Simulation summary

| formula | space group | method | m$_{h}$* (harmonic average over directions) [m₀] | maximum atom-resolved spin moment [μB] |
|---|---|---|---|---|
| MgMn$_{2}$Se$_{3}$ | Cmcm | PBE | 0.302 | 4.020 |